Computed values

DFT (r2SCAN) run on N2Na2O5 (P1) finished: static dielectric constant ε0 = 5
r²SCAN+D4 run on LaBi2O4I (P4/mmm) finished: static dielectric constant ε0 = 32
DFT (r2SCAN) run on F4KOV (Pna21) finished: static dielectric constant ε0 = 6
DFT (r2SCAN) run on Au2BaO4 (Cmmm) finished: static dielectric constant ε0 = 9